{"formula": "CaNNbO2", "sg": "P4mm, no. 99", "xc": "DFT-PBEsol", "static relative permittivity": 23}
{"formula": "S3Se3TiZr", "sg": "Pm, no. 6", "xc": "r2SCAN+D3(BJ)", "remark": "doubtful", "average electron effective mass [m₀]": 0.87}